Calculated properties

* gas-phase ligand-exchange reaction MoOCl4 + BH3 → MoH(O)Cl3 + BH2Cl: PBE0-D3(BJ)//ωB97X-D3(BJ) (remark: not checked against measurements) ΔH_rxn at 298 K -49.3 kJ/mol
* gas-phase reaction CHCCHCHCCH → CHCCHCHCC + H: optB88-vdW//PBE0-D3(BJ) (remark: not checked against measurements) enthalpy of reaction at 298 K 511.1 kJ/mol
* the gas-phase reaction AlH2(iPr) → AlH + C3H8: r²SCAN-D4//PBE0-D3(BJ) (remark: not checked against measurements) enthalpy of reaction at 298 K 111.3 kJ/mol
* gas-phase reaction Mo((CH3)3CN)2Cl2 → Mo((CH3)3CN)Cl2 + (CH3)3CN: PBE0-D3(BJ) (remark: not checked against measurements; a species has a lower, rearranged form) enthalpy of reaction at 298 K 417.0 kJ/mol, ΔS_rxn (298 K, 1 bar) 224 J/(mol K)
* the gas-phase reaction MoCl5 + B(OH)(OSiH3)2 → Mo(OB(OSiH3)2)Cl4 + HCl, second reactant: a molecular model of boron's hydroxyl; surface modeled: silica: r²SCAN-D4//ωB97X-D3(BJ) (remark: not checked against measurements) ΔH_rxn at 298 K -7.0 kJ/mol
* gas-phase reaction Rh(MeCp)(chd) → Rh(cyclo[CH2CHCHCHCHCH]) + MeCpH, MeCpH: 1-methylcyclopentadiene, chd: 1,3-cyclohexadiene: PBE0-D3(BJ) (remark: not checked against measurements; a ground state's spin is unsure) enthalpy of reaction at 298 K 350.8 kJ/mol, ΔS_rxn (298 K, 1 bar) 202 J/(mol K)
* the gas-phase reaction Te(NHtBu)2 → Te(NH2)(NHtBu) + Me2C=CH2: CCSD(T)//PBE0-D3(BJ) (remark: not checked against measurements) enthalpy of reaction at 298 K 72.8 kJ/mol
* gas-phase reaction Sb(NiPr2)3 → Sb(NHiPr)(NiPr2)2 + propene: PBE0-D3(BJ) (remark: not checked against measurements) enthalpy of reaction at 298 K 53.7 kJ/mol, ΔS_rxn at 298 K and 1 bar 206 J/(mol K)
* gas-phase reaction Ni(dmap)2 + H2O → Ni(OH)(dmap) + Hdmap, dmap: 1-dimethylamino-2-propoxo: r²SCAN-D4//PBE0-D3(BJ) (remark: not checked against measurements; a ground state's spin is unsure) enthalpy of reaction at 298 K 94.5 kJ/mol
* gas-phase reaction Ag(OEt) → Ag(OH) + C2H4: CCSD(T)//PBE0-D3(BJ) (remark: not checked against measurements) enthalpy of reaction at 298 K 52.1 kJ/mol
* gas-phase ligand-exchange reaction WO2Cl2 + AlI3 → WO2ClI + AlClI2: CCSD(T)//ωB97X-D3(BJ) (remark: not checked against measurements) ΔH_rxn at 298 K -9.0 kJ/mol
* gas-phase reaction of Ru(CO)3 with HCl giving the oxidative-addition product RuHCl(CO)3: PW6B95-D3(BJ)//ωB97X-D3(BJ) (remark: the same calculation in ωB97M-V missed its lab check on transition metals' reaction enthalpies) ΔH_rxn at 298 K -196.6 kJ/mol
* gas-phase reaction AlH2(acac) → AlH(acac) + H, acac: acetylacetonate: r²SCAN-D4//PBE0-D3(BJ) (remark: not checked against measurements) enthalpy of reaction at 298 K 333.6 kJ/mol
* gas-phase reaction EtCpH → cyclo[C(CH2)CH2CHCHCH] + CH3, EtCpH: 1-ethylcyclopentadiene: CCSD(T)//PBE0-D3(BJ) enthalpy of reaction at 298 K 290.7 kJ/mol
* gas-phase reaction Co(MeCp)(chd) + NH3 → Co(NH2)(chd) + MeCpH, chd: 1,3-cyclohexadiene: PBE0-D3(BJ) (remark: not checked against measurements; a ground state's spin is unsure) enthalpy of reaction at 298 K 164.7 kJ/mol, ΔS_rxn at 298 K and 1 bar 75 J/(mol K)
* gas-phase reaction SbEt3 + H2O → SbEt2(OH) + C2H6: ωB97M(2)//PBE0-D3(BJ) (remark: not checked against measurements) enthalpy of reaction at 298 K -43.4 kJ/mol
* the gas-phase reaction CH3C(CH2)CH3 → CH3C(CH2)CH2 + H: rev-vdW-DF2//PBE0-D3(BJ) enthalpy of reaction at 298 K 364.6 kJ/mol
* gas-phase protolysis Al(N(CH3)2)3 + HCl → Al(N(CH3)2)2Cl + HN(CH3)2: PW6B95-D3(BJ)//ωB97X-D3(BJ) ΔH_rxn at 298 K -82.1 kJ/mol
* gas-phase reaction RuCpEt(CO)2 + NH3 → RuEt(NH2)(CO)2 + CpH: PBE0-D3(BJ) (remark: not checked against measurements) enthalpy of reaction at 298 K 196.4 kJ/mol, ΔS_rxn at 298 K and 1 bar 34 J/(mol K)
* gas-phase reaction WO2F2 + H2 → WO2HF + HF: ωB97M-V//PBE0-D3(BJ) (remark: not checked against measurements) enthalpy of reaction at 298 K 111.9 kJ/mol, ΔrG (298 K, 1 bar) 103 kJ/mol, ΔrG (500 K, 1 bar) 97 kJ/mol, ΔrG (700 K, 1 bar) 92 kJ/mol
* gas-phase reaction SiCl(CH3)3 + SiH(OSiH3)3 → Si(CH3)3(Si(OSiH3)3) + HCl, second reactant: a molecular model of a hydride; surface modeled: silica: ωB97M-V//ωB97X-D3(BJ) (remark: not checked against measurements) ΔH_rxn at 298 K 129.1 kJ/mol, reaction Gibbs energy ΔrG at 100 °C and 1 bar 135.7 kJ/mol, reaction Gibbs energy ΔrG at 200 °C and 1 bar 138.2 kJ/mol, reaction Gibbs energy ΔrG at 300 °C and 1 bar 140.7 kJ/mol, reaction Gibbs energy ΔrG at 400 °C and 1 bar 143.3 kJ/mol
* gas-phase reaction SiCl3(O2CH) → SiHCl3 + CO2: ωB97M-V//PBE0-D3(BJ) (remark: not checked against measurements) enthalpy of reaction at 298 K 62.8 kJ/mol, ΔrG (298 K, 1 bar) 21 kJ/mol, ΔrG (500 K, 1 bar) -8 kJ/mol, ΔrG (700 K, 1 bar) -37 kJ/mol
* gas-phase ligand-exchange reaction NbF5 + BH3 → NbHF4 + BH2F: PW6B95-D3(BJ)//ωB97X-D3(BJ) (remark: not checked against measurements) ΔH_rxn at 298 K 6.1 kJ/mol
* gas-phase reaction AlH2(NiPr2) → AlH + HNiPr2: PBE0-D3(BJ) (remark: not checked against measurements) enthalpy of reaction at 298 K 202.4 kJ/mol, ΔS_rxn at 298 K and 1 bar 152 J/(mol K)
* gas-phase reaction MoOI2 → MoI2 + O: RPBE//PBE0-D3(BJ) (remark: not checked against measurements) enthalpy of reaction at 298 K 667.1 kJ/mol
* gas-phase reaction Al(acac)Cl2 → AlCl2 + acac, acac: acetylacetonate: r²SCAN+rVV10//PBE0-D3(BJ) (remark: not checked against measurements) enthalpy of reaction at 298 K 577.4 kJ/mol
* gas-phase ligand-exchange reaction Ni(CH2CHCH2)2 + Zn(C2H5)2 → Ni(CH2CHCH2)(C2H5) + Zn(CH2CHCH2)(C2H5): CCSD(T)//ωB97X-D3(BJ) (remark: not checked against measurements; a large T1 diagnostic) ΔH_rxn at 298 K 92.9 kJ/mol
* gas-phase reaction Al(CH3CH(CH3)O)(CH3)2 + cyclo[OSiH2OSiH2OSiH2OSiH2] → Al(OSiH2OSiH2OSiH2OSiH2OCH(CH3)2)(CH3)2, second reactant: a molecular model of a siloxane ring of four Si; surface modeled: silica: PBE0-D3(BJ)//ωB97X-D3(BJ) (remark: not checked against measurements; the new group bends back onto the metal, which a surface may not allow; the bond is only partly broken in the product) ΔH_rxn at 298 K -107.1 kJ/mol
* gas-phase reaction TiF4 + N2H4 → Ti(NH2NH)F3 + HF: r²SCAN-D4//ωB97X-D3(BJ) (remark: the same calculation in ωB97M-V missed its lab check on transition metals' reaction enthalpies) ΔH_rxn at 298 K 49.8 kJ/mol
* gas-phase reaction AlEt3 → AlHEt2 + C2H4: ωB97M-V//PBE0-D3(BJ) (remark: not checked against measurements) enthalpy of reaction at 298 K 120.7 kJ/mol, ΔrG (298 K, 1 bar) 74 kJ/mol, ΔrG (500 K, 1 bar) 40 kJ/mol, ΔrG (700 K, 1 bar) 6 kJ/mol
* gas-phase reaction Ru(C2H5)Cp(CO)2 → Ru(C2H5)Cp(CO) + CO: r²SCAN+rVV10//PBE0-D3(BJ) (remark: the same calculation in ωB97M-V missed its lab check) enthalpy of reaction at 298 K 174.9 kJ/mol
* gas-phase reaction WCl4 → WCl3 + Cl: CCSD(T)//PBE0-D3(BJ) enthalpy of reaction at 298 K 357.4 kJ/mol